| compound | system | method | remark | result |
|---|---|---|---|---|
| low-density amorphous InGaZnO4 (4.75 g/cm³) with one O atom replaced by F | oxygen position formerly bound to one gallium (1.83 Å) and two indium atoms (2.10, 2.21 Å) | HISS | a learned potential made the glass; not checked against measurements; one site in one model | ΔE_rxn of O vacancy filling (½F2 reference, charge 0 → +1, EF = EC, negative when favored) -3.93 eV; ΔE_rxn of O vacancy filling (½F2 reference, charge +2 → +1, EF = EC, negative when favored) -5.88 eV |
| F-for-O substitution in amorphous In-Zn oxide with 1 In to every 1 Zn | O site originally coordinated by three Zn at 1.92, 1.96 and 2.04 Å and one In at 2.21 Å | r2SCAN meta-GGA | a learned potential made the glass; not checked against measurements; one site in one model; includes a lasting rearrangement of the glass | ΔE_rxn of O vacancy filling (½F2 reference, charge 0 → +1, EF = EC, negative when favored) -5.18 eV; ΔE_rxn of O vacancy filling (½F2 reference, charge +2 → +1, EF = EC, negative when favored) -4.07 eV |
| F on O's site in amorphous In-Ga-Zn oxide (In:Ga:Zn = 2:1:2) | at an O site originally bonded to Ga at 1.94 Å, Zn at 1.98 Å, Zn at 1.99 Å, In at 2.22 Å | r2SCAN meta-GGA | a learned potential made the glass; not checked against measurements; one site in one model | ΔE_rxn of O vacancy filling (½F2 reference, charge 0 → +1, EF = EC, negative when favored) -5.30 eV; ΔE_rxn of O vacancy filling (½F2 reference, charge +2 → +1, EF = EC, negative when favored) -5.01 eV |
| F on O's site in amorphous In-Ga-Zn oxide (In:Ga:Zn = 3:2:1) | at an O site originally bonded to In at 2.08 Å, In at 2.13 Å, In at 2.27 Å | DD-PBE0 | a learned potential made the glass; not checked against measurements; one site in one model | ΔE_rxn of O vacancy filling (½F2 reference, charge 0 → +1, EF = EC, negative when favored) -3.88 eV; ΔE_rxn of O vacancy filling (½F2 reference, charge +2 → +1, EF = EC, negative when favored) -5.18 eV |
| N on O's site in amorphous In-Zn oxide (In:Zn = 2:1) | at an O site originally bonded to In at 2.09 Å, In at 2.22 Å, In at 2.25 Å, Zn at 2.47 Å | HSE06 hybrid DFT | a learned potential made the glass; not checked against measurements, and a related check on crystals missed; one site in one model; includes a lasting rearrangement of the glass | ΔE_rxn of O vacancy filling (½N2 reference, charge 0 → -1, EF = EC, negative when favored) 1.06 eV; ΔE_rxn of O vacancy filling (½N2 reference, charge +2 → -1, EF = EC, negative when favored) 2.57 eV |
| nitrogen-on-oxygen substitutional defect in amorphous indium-gallium-zinc oxide (In:Ga:Zn molar ratio of 1:1:4) | oxygen position formerly bound to one gallium (1.82 Å) and two zinc atoms (1.89, 1.92 Å) | HSE06 (relaxed in HSE06) | a learned potential made the glass; not checked against measurements, and a related check on crystals missed; one site in one model | ΔE_rxn of O vacancy filling (½N2 reference, charge 0 → -1, EF = EC, negative when favored) 0.73 eV; ΔE_rxn of O vacancy filling (½N2 reference, charge +2 → -1, EF = EC, negative when favored) 0.03 eV |
| fluorine-on-oxygen substitutional defect in amorphous indium-gallium-zinc oxide (In:Ga:Zn molar ratio of 5:1:6) | on a fourfold-coordinated O site with Zn neighbors at 1.91, 1.93, 1.94 and 1.98 Å in the defect-free host | HSE06 (relaxed in HSE06) | a learned potential made the glass; not checked against measurements; one site in one model | ΔE_rxn of O vacancy filling (½F2 reference, charge 0 → +1, EF = EC, negative when favored) -4.34 eV; ΔE_rxn of O vacancy filling (½F2 reference, charge +2 → +1, EF = EC, negative when favored) -4.58 eV |
| fluorine-on-oxygen substitutional defect in amorphous indium-gallium-zinc oxide (In:Ga:Zn molar ratio of 10:1:1) | oxygen position formerly bound to one gallium (1.84 Å) and two indium atoms (2.04, 2.14 Å) | HISS | a learned potential made the glass; not checked against measurements; one site in one model | ΔE_rxn of O vacancy filling (½F2 reference, charge 0 → +1, EF = EC, negative when favored) -4.02 eV; ΔE_rxn of O vacancy filling (½F2 reference, charge +2 → +1, EF = EC, negative when favored) -4.60 eV |
| fluorine-on-oxygen substitutional defect in amorphous indium-gallium-zinc oxide (In:Ga:Zn molar ratio of 3:1:2) | oxygen position formerly bound to one gallium (1.80 Å) and two indium atoms (2.07, 2.24 Å) | HSE06 (relaxed in HSE06) | a learned potential made the glass; not checked against measurements; one site in one model | ΔE_rxn of O vacancy filling (½F2 reference, charge 0 → +1, EF = EC, negative when favored) -4.37 eV; ΔE_rxn of O vacancy filling (½F2 reference, charge +2 → +1, EF = EC, negative when favored) -4.11 eV |
| F-for-O substitution in amorphous Ga-Zn oxide with 2 Ga to every 1 Zn | O site, originally CN = 4 with r(Ga–O) = 1.85, 2.03 Å and r(Zn–O) = 2.12, 2.15 Å | r2SCAN meta-GGA | a learned potential made the glass; not checked against measurements; one site in one model | ΔE_rxn of O vacancy filling (½F2 reference, charge 0 → +1, EF = EC, negative when favored) -4.62 eV; ΔE_rxn of O vacancy filling (½F2 reference, charge +2 → +1, EF = EC, negative when favored) -4.84 eV |
| Cl-for-O substitution in amorphous In-Ga oxide with 1 In to every 1 Ga | at the oxygen site bound to gallium at 1.84 and 1.86 Å and to indium at 2.08 Å before defect formation | HSE06 (relaxed in HSE06) | a learned potential made the glass; not checked against measurements; one site in one model; includes a lasting rearrangement of the glass | ΔE_rxn of O vacancy filling (½Cl2 reference, charge 0 → +1, EF = EC, negative when favored) -1.67 eV; ΔE_rxn of O vacancy filling (½Cl2 reference, charge +2 → +1, EF = EC, negative when favored) -0.96 eV |
| F on O's site in amorphous Ga-Zn oxide (Ga:Zn = 1:2) | at an O site originally bonded to Zn at 1.90 Å, Zn at 1.92 Å, Zn at 1.95 Å, Zn at 2.04 Å | HISS | a learned potential made the glass; not checked against measurements; one site in one model | ΔE_rxn of O vacancy filling (½F2 reference, charge 0 → +1, EF = EC, negative when favored) -3.97 eV; ΔE_rxn of O vacancy filling (½F2 reference, charge +2 → +1, EF = EC, negative when favored) -5.29 eV |
| Cl-for-O substitution in amorphous In-Ga oxide with 3 In to every 1 Ga | per-site values, averaged | HSE06 hybrid DFT | a learned potential made the glass; not checked against measurements; the sites that gave a value needn't be typical | ΔE_rxn of O vacancy filling (½Cl2 reference, charge 0 → +1, EF = EC, negative when favored) -1.64 eV |
| fluorine-on-oxygen substitutional defect in amorphous indium-gallium-zinc oxide (In:Ga:Zn molar ratio of 3:1:1) | at the position of a host O atom formerly bound to In (2.06 Å), In (2.06 Å) and In (2.17 Å) | HISS | a learned potential made the glass; not checked against measurements; one site in one model | ΔE_rxn of O vacancy filling (½F2 reference, charge 0 → +1, EF = EC, negative when favored) -4.11 eV; ΔE_rxn of O vacancy filling (½F2 reference, charge +2 → +1, EF = EC, negative when favored) -5.19 eV |
| N-for-O substitution in amorphous In-Zn oxide with 1 In to every 3 Zn | O site originally coordinated by three Zn at 1.95, 2.00 and 2.03 Å and one In at 2.05 Å | HSE06 (relaxed in HSE06) | a learned potential made the glass; not checked against measurements, and a related check on crystals missed; one site in one model | ΔE_rxn of O vacancy filling (½N2 reference, charge 0 → -1, EF = EC, negative when favored) 0.76 eV; ΔE_rxn of O vacancy filling (½N2 reference, charge +2 → -1, EF = EC, negative when favored) 0.27 eV |
| N on O's site in amorphous In-Ga-Zn oxide (In:Ga:Zn = 1:1:2) | at an O site originally bonded to Zn at 1.97 Å, Zn at 2.07 Å, In at 2.13 Å, In at 2.29 Å | HSE06 (relaxed in HSE06) | a learned potential made the glass; not checked against measurements, and a related check on crystals missed; one site in one model | ΔE_rxn of O vacancy filling (½N2 reference, charge 0 → -1, EF = EC, negative when favored) 0.40 eV; ΔE_rxn of O vacancy filling (½N2 reference, charge +2 → -1, EF = EC, negative when favored) -0.55 eV |
| substitutional F at the O site in amorphous In2O3 | on a fourfold-coordinated O site with In neighbors at 2.06, 2.13, 2.21 and 2.44 Å in the defect-free host | HISS | a learned potential made the glass; not checked against measurements; one site in one model | ΔE_rxn of O vacancy filling (½F2 reference, charge 0 → +1, EF = EC, negative when favored) -4.49 eV |
| fluorine-on-oxygen substitutional defect in amorphous indium-gallium-zinc oxide (In:Ga:Zn molar ratio of 1:3:6) | O site, original bond lengths Ga–O 1.85 Å, Zn–O 1.96 and 2.05 Å, In–O 2.63 Å | HSE06 (relaxed in HSE06) | a learned potential made the glass; not checked against measurements; one site in one model | ΔE_rxn of O vacancy filling (½F2 reference, charge 0 → +1, EF = EC, negative when favored) -4.11 eV; ΔE_rxn of O vacancy filling (½F2 reference, charge +2 → +1, EF = EC, negative when favored) -4.14 eV |
| chlorine-on-oxygen substitutional defect in amorphous indium-gallium-zinc oxide (In:Ga:Zn molar ratio of 1:2:1) | O site originally coordinated by Ga (1.85 Å), Zn (1.94 Å) and In (2.27 Å) | r2SCAN meta-GGA | a learned potential made the glass; not checked against measurements; one site in one model | ΔE_rxn of O vacancy filling (½Cl2 reference, charge 0 → +1, EF = EC, negative when favored) -2.63 eV; ΔE_rxn of O vacancy filling (½Cl2 reference, charge +2 → +1, EF = EC, negative when favored) -3.37 eV |
| N on O's site in amorphous Ga-Zn oxide (Ga:Zn = 1:5) | at an O site originally bonded to Ga at 1.82 Å, Ga at 1.84 Å, Zn at 1.98 Å | r2SCAN meta-GGA | a learned potential made the glass; not checked against measurements, and a related check on crystals missed; one site in one model | ΔE_rxn of O vacancy filling (½N2 reference, charge 0 → -1, EF = EC, negative when favored) -0.28 eV; ΔE_rxn of O vacancy filling (½N2 reference, charge +2 → -1, EF = EC, negative when favored) -0.05 eV |
| F on O's site in amorphous In-Ga-Zn oxide (In:Ga:Zn = 5:1:3) | at an O site originally bonded to Zn at 1.91 Å, Zn at 1.98 Å, In at 2.16 Å, In at 2.23 Å | HSE06 (relaxed in HSE06) | a learned potential made the glass; not checked against measurements; one site in one model | ΔE_rxn of O vacancy filling (½F2 reference, charge +2 → +1, EF = EC, negative when favored) -3.80 eV |
| fluorine-on-oxygen substitutional defect in amorphous indium-gallium-zinc oxide (In:Ga:Zn molar ratio of 2:1:1) | oxygen position formerly bound to one gallium (1.87 Å) and two indium atoms (2.05, 2.14 Å) | HSE06 hybrid DFT | a learned potential made the glass; not checked against measurements; one site in one model | ΔE_rxn of O vacancy filling (½F2 reference, charge 0 → +1, EF = EC, negative when favored) -3.95 eV; ΔE_rxn of O vacancy filling (½F2 reference, charge +2 → +1, EF = EC, negative when favored) -4.95 eV |
| N-for-O substitution in amorphous In-Zn oxide with 1 In to every 5 Zn | on a fourfold-coordinated O site with Zn neighbors at 1.96, 1.99, 2.01 and 2.09 Å in the defect-free host | r2SCAN meta-GGA | a learned potential made the glass; not checked against measurements, and a related check on crystals missed; one site in one model | ΔE_rxn of O vacancy filling (½N2 reference, charge 0 → -1, EF = EC, negative when favored) 0.58 eV; ΔE_rxn of O vacancy filling (½N2 reference, charge +2 → -1, EF = EC, negative when favored) 1.50 eV |
| Cl-for-O substitution in amorphous In-Zn oxide with 5 In to every 1 Zn | oxygen position formerly bound to one zinc (1.93 Å) and two indium atoms (2.10, 2.14 Å) | DD-PBE0 | a learned potential made the glass; not checked against measurements; one site in one model | ΔE_rxn of O vacancy filling (½Cl2 reference, charge 0 → +1, EF = EC, negative when favored) -2.58 eV; ΔE_rxn of O vacancy filling (½Cl2 reference, charge +2 → +1, EF = EC, negative when favored) -1.69 eV |
| N on O's site in amorphous In-Ga oxide (In:Ga = 1:5) | at an O site originally bonded to Ga at 1.91 Å, Ga at 2.06 Å, Ga at 2.07 Å, In at 2.33 Å | HISS | a learned potential made the glass; not checked against measurements, and a related check on crystals missed; one site in one model | ΔE_rxn of O vacancy filling (½N2 reference, charge 0 → -1, EF = EC, negative when favored) -1.27 eV; ΔE_rxn of O vacancy filling (½N2 reference, charge +2 → -1, EF = EC, negative when favored) -2.40 eV |
| nitrogen-on-oxygen substitutional defect in amorphous indium-gallium-zinc oxide (In:Ga:Zn molar ratio of 1:3:2) | O site, original bond lengths Ga–O 1.84 Å, Zn–O 1.98 Å, Ga–O 2.01 Å, Zn–O 2.16 Å | r2SCAN meta-GGA | a learned potential made the glass; not checked against measurements, and a related check on crystals missed; one site in one model | ΔE_rxn of O vacancy filling (½N2 reference, charge 0 → -1, EF = EC, negative when favored) -0.42 eV; ΔE_rxn of O vacancy filling (½N2 reference, charge +2 → -1, EF = EC, negative when favored) -0.16 eV |